Calculated properties

r²SCAN run on intermetallic FePtCuNi2 (Pm, no. 6), ordering with Pm symmetry, 43% of pairs unlike finished: magnetic moment = 0.91 μB/atom
PBEsol run on intermetallic FeMn6Pd (Pmm2, no. 25) finished: magnetic moment = 0.01 μB/atom
r²SCAN run on chromium palladium telluride (CrPd5Te) (P4/mmm, no. 123), under 4 GPa finished: magnetic moment = 0.00 μB/atom
LDA run on intermetallic Mg4CoCu3 (P4/mmm, no. 123) finished: magnetic moment = 0.10 μB/atom
PBEsol run on AmOCl (P4/nmm), +2.25% uniaxial strain along [110], other dimensions held finished: magnetic moment = 2.00 μB/atom
PBEsol run on titanium chromium nitride (Ti2CrN3) (I4/mmm, no. 139), (001) plane strained biaxially by -2.25%, remaining dimensions unchanged finished: magnetic moment = 0.31 μB/atom
mBEEF run on CrBi3Se6S2 (C2/m, no. 12), fixed CrSb3Se6S2 cell finished: magnetic moment = 0.17 μB/atom
r²SCAN run on Rb2MoOCl5 (I4mm, no. 107), fixed K2MoOCl5 cell finished: magnetic moment = 0.11 μB/atom
rMGGAC run on manganese tin germanide (Mn3SnGe2) (P6/mmm, no. 191) finished: magnetic moment = 1.18 μB/atom
PBEsol run on intermetallic CoPt2Ni9 (P4/mmm, no. 123), +0.8% axial strain in the [100] direction finished: magnetic moment = 0.68 μB/atom
rev-vdW-DF2 run on vanadium rhenium telluride (VRe3Te8) (R-3m, no. 166), fixed VMn3Te8 cell finished: magnetic moment = 0.21 μB/atom
LDA+U run on CuNiO2 (C2/m), spins 120° spiral finished: magnetic moment = 0.00 μB/atom
mBEEF run on MnRuBr6 (C2/m) finished: magnetic moment = 0.84 μB/atom
LDA run on intermetallic Ni2Cu3 (Immm, no. 71) finished: magnetic moment = 0.04 μB/atom
r2SCAN+D3(BJ) run on tungsten vanadium selenide (W3VSe8) (P-6m2, no. 187) finished: magnetic moment = 0.08 μB/atom
PBEsol run on intermetallic FeCo3Au3 (Cm, no. 8) finished: magnetic moment = 1.11 μB/atom
r²SCAN run on RhNi4 (I4/mmm), -2% biaxial strain in the (001) plane finished: magnetic moment = 0.78 μB/atom
HSE06 run on titanium vanadium oxide (TiVO4) (I-4m2, no. 119) finished: magnetic moment = 0.17 μB/atom
HSE06 run on molybdenum iridium cobalt silicide (Mo4IrCoSi2) (P-4m2, no. 115) finished: magnetic moment = 0.23 μB/atom
r²SCAN run on MnFe4PdCo2 (Pmmm) finished: magnetic moment = 2.37 μB/atom
TASK run on iron(II) niobate (FeNb2O6) (P42/mnm, no. 136) finished: magnetic moment = 0.44 μB/atom
SOGGA11 run on chromium vanadium zirconium nitride (CrVZrN3) (P3m1, no. 156) finished: magnetic moment = 0.38 μB/atom
PBEsol run on MnFeCo3PtNi2 (P2/m, no. 10), +2.4% isotropic strain within the (001) plane finished: magnetic moment = 1.51 μB/atom
MS1 run on intermetallic WIr2Co (I4/mmm, no. 139), up-up-down-down magnetic structure finished: magnetic moment = 0.00 μB/atom